DFT results

Formula; Symmetry; System; Functional; Result
Ga₂CdGeAs₄; I-42m; -; r2SCAN+rVV10, harmonic; "min ω_opt(Γ) (r2SCAN, < 0 if imaginary) 60 1/cm; r2SCAN frequency of the highest-lying Γ phonon before the LO-TO correction 274 1/cm; lowest r2SCAN vibrational frequency among modes that double the unit cell (negative for an imaginary mode) 48 1/cm; largest imaginary phonon frequency (r2SCAN, given as negative, 0 if none) 0 1/cm; r²SCAN maximum phonon frequency ω_max 282 1/cm; average phonon frequency (r2SCAN) 171 1/cm"
Nb2N; Pbcn; spin-orbit: if heavy; r2SCAN meta-GGA; "r2SCAN electron-phonon resistivity at 300 K in the lowest-resistivity direction, including any SOC correction 23.47 μΩ cm; resistivity along the most resistive direction divided by that along the least resistive (r²SCAN, any spin-orbit correction included) 2.09; electrical resistivity due to phonon scattering at 77 K in the Ziman approximation, using r2SCAN with any correction for spin-orbit interaction 4.19 μΩ cm; temperature coefficient of the phonon-limited resistivity at 300 K (r2SCAN, with any spin-orbit correction) 0.396 % per K; τ_Drude (300 K, r2SCAN, SOC-corrected where applicable) 9.2 fs; plasma frequency ωp (r²SCAN, with any spin-orbit correction) 3.86 eV"
In2Si3TeO12; P2; -; HSE06 hybrid DFT; "theoretical band gap with SOC 4.20 eV; calculated density 5.77 g cm⁻³; energy above the convex hull of competing phases 107 meV per atom"
LiTaO2; R3m; temperature: 300, grain: 20; HSE06 hybrid DFT; "lattice thermal conductivity along the most conductive direction at 300 K from the Boltzmann transport equation with HSE06 29.75 W/m-K; directionally averaged lattice thermal conductivity κL of the isotopically pure crystal at 300 K from the HSE06 phonon BTE 21.89 W/m-K; relative weight of the four-phonon channel in the scattering of phonons that carry heat, from HSE06-based Boltzmann transport at 300 K 18.6 %; phonon mean free path at 50% cumulative lattice thermal conductivity at 300 K (BTE, HSE06) 37.2 nm; lattice thermal conductivity along the a axis at 300 K from the Boltzmann transport equation with HSE06 29.75 W/m-K; κ_lat along the b axis at 300 K from the phonon Boltzmann equation in HSE06 29.75 W/m-K"